{"formula": "cubic ordered Ga0.25Al0.75Sb", "sg": "P-43m", "case": "(100) surface plane, a half layer of Al termination above 2 Sb, from the bulk band edges", "xc": "r²SCAN+rVV10", "ionization energy [eV]": 4.60}
{"formula": "trigonal SrMn2Sb2", "sg": "P-3m1", "case": "(20-21) surface plane, a half layer of Sr termination above Mn, from the bulk band edges", "xc": "DFT-HSE06", "ionization energy [eV]": 3.53}
{"formula": "MgAl2O4 spinel", "sg": "Fd-3m", "case": "(100) surface, ending in half a plane of Mg over 2 O, from the bulk band edges", "xc": "DFT-HSE06", "ionization energy [eV]": 7.52}
{"formula": "double perovskite Ba2InTaO6", "case": "(111) surface plane, a half layer of In termination above BaO3, from the bulk band edges", "xc": "DFT-r2SCAN", "ionization energy [eV]": 4.44}
{"formula": "rankinite (Ca3Si2O7)", "case": "(10-1) surface plane, O termination above O, Ca and SiO, from the bulk band edges", "xc": "DFT-r2SCAN", "ionization energy [eV]": 6.78}
{"formula": "tetragonal NdZnAsO", "sg": "P4/nmm", "case": "(101) surface plane, Nd termination above ZnO, from the bulk band edges", "xc": "DFT-r2SCAN", "remark": "4f levels left out", "ionization energy [eV]": 2.97}
{"formula": "CaGeO3 wollastonite", "sg": "P-1", "case": "(010) surface plane, Ge termination above CaO, from the bulk band edges", "xc": "DFT-r2SCAN", "ionization energy [eV]": 6.16}
{"formula": "BaSrAs2", "sg": "P-62m", "case": "(11-20) surface, ending in half a plane of Sr over 2 Sr, from the bulk band edges", "xc": "DFT-HSE06", "ionization energy [eV]": 2.80}
{"formula": "stannite-type Cu2CoSnS4", "case": "(001) surface plane, a half layer of Cu termination above 2 S, from the bulk band edges", "xc": "DFT-r2SCAN", "ionization energy [eV]": 5.06}
{"formula": "CaIr2P2", "sg": "P3221", "case": "(0001) surface, ending in Ir over P, from the bulk band edges", "xc": "DFT-r2SCAN", "ionization energy [eV]": 4.58}
{"formula": "triclinic Ag2W2O7", "sg": "P-1", "case": "(011) surface plane, Ag termination above O, from the bulk band edges", "xc": "DFT-r2SCAN", "ionization energy [eV]": 5.85}
{"formula": "hexagonal Zn2Ni3O8", "sg": "P6_3mc", "case": "(10-10) surface plane, 2 O termination above Zn2NiO, from the bulk band edges", "xc": "r²SCAN+U", "ionization energy [eV]": 7.17}
{"formula": "MgFe2O4", "sg": "Fd-3m", "case": "(310) surface, ending in half a plane of FeO2 over O, from the bulk band edges", "xc": "r²SCAN+U", "ionization energy [eV]": 6.25}
{"formula": "baddeleyite-type ScOF", "case": "(001) surface plane, O termination above F, from the bulk band edges", "xc": "DFT-r2SCAN", "ionization energy [eV]": 8.05}
{"formula": "AgCd2GaS4", "sg": "Pmn21", "case": "(010) surface, ending in Cd2S2 over GaS, from the bulk band edges", "xc": "DFT-r2SCAN", "ionization energy [eV]": 6.19}
{"formula": "hexagonal CsPb(CO3)F", "sg": "P-6m2", "case": "(0001) surface plane, PbCO3 termination above CsF, from the bulk band edges", "xc": "DFT-HSE06", "ionization energy [eV]": 6.66}
{"formula": "Dion–Jacobson RbNdTa2O7", "sg": "P4/mmm", "case": "(100) surface plane, RbNdO2 termination above Ta2O5, from the bulk band edges", "xc": "DFT-r2SCAN", "remark": "4f levels left out", "ionization energy [eV]": 4.67}
{"formula": "orthorhombic Pr3RuO7", "sg": "Amm2", "case": "(100) surface plane, Pr2O3 termination above 2 O, from the bulk band edges", "xc": "DFT-r2SCAN", "remark": "4f levels left out", "ionization energy [eV]": 4.15}
{"formula": "Be2C", "sg": "Fm-3m", "case": "(110) surface, ending in half a plane of Be2C over Be2C, from the bulk band edges", "xc": "DFT-HSE06", "ionization energy [eV]": 4.71}
{"formula": "6H-A Ba3NiSb2O9", "case": "(10-10) surface plane, a half layer of Ba2Ni2 termination above O, from the bulk band edges", "xc": "DFT-HSE06", "ionization energy [eV]": 5.68}
{"formula": "orthorhombic CaGa2S4", "sg": "Fddd", "case": "(010) surface plane, S termination above Ga, from the bulk band edges", "xc": "DFT-r2SCAN", "ionization energy [eV]": 6.84}
{"formula": "orthorhombic MgSnN2", "case": "(010) surface plane, MgSnN2 termination above MgSnN2, pattern: 1 of 2 that end so, from the bulk band edges", "xc": "DFT-r2SCAN", "ionization energy [eV]": 5.61}
{"formula": "rhombohedral Sr14Al8Ge3", "sg": "R-3", "case": "(01-12) surface plane, a half layer of Sr termination above Al, from the bulk band edges", "xc": "DFT-HSE06", "ionization energy [eV]": 3.04}
{"formula": "triclinic K2CdCr2O8·2H2O", "sg": "P-1", "case": "(01-1) surface plane, KH termination above O, from the bulk band edges", "xc": "DFT-r2SCAN", "ionization energy [eV]": 6.04}
{"formula": "orthorhombic ordered Sr0.5Ca1.5Sn", "sg": "Pmc2_1", "case": "(011) surface plane, SrSn termination above Ca, from the bulk band edges", "xc": "DFT-r2SCAN", "ionization energy [eV]": 3.12}
{"formula": "monoclinic Y2VO5", "sg": "C2/c", "case": "(001) surface plane, YO termination above O, from the bulk band edges", "xc": "DFT-HSE06", "ionization energy [eV]": 4.58}
{"formula": "triclinic Co3Cr4(PO4)6", "sg": "P-1", "case": "(010) surface plane, CrO3 termination above P, from the bulk band edges", "xc": "DFT-HSE06", "ionization energy [eV]": 7.55}
{"formula": "trigonal KCaBe2(BO3)2F", "sg": "P-31c", "case": "(0001) surface plane, Be termination above BO3, from the bulk band edges", "xc": "DFT-HSE06", "ionization energy [eV]": 7.91}
{"formula": "tetragonal HgBeS2", "sg": "I-42d", "case": "(102) surface plane, S termination above Hg2Be2S2, from the bulk band edges", "xc": "DFT-r2SCAN", "ionization energy [eV]": 6.26}
{"formula": "tetragonal HfTi2Ni4Sb4", "sg": "I-42m", "case": "(101) surface plane, Sb termination above Ni, from the bulk band edges", "xc": "DFT-r2SCAN", "ionization energy [eV]": 4.98}
{"formula": "Sr2MnGe2O7", "sg": "P-421m", "case": "(100) surface, ending in O over Sr, from the bulk band edges", "xc": "r²SCAN+U", "ionization energy [eV]": 5.84}
{"formula": "monoclinic C6H16Ag2Cl4N2", "sg": "P2_1/c", "case": "(10-2) surface plane, 2 H (out of 3 H) termination above C, H (out of 3 H) and Cl, from the bulk band edges", "xc": "r²SCAN+rVV10", "ionization energy [eV]": 6.15}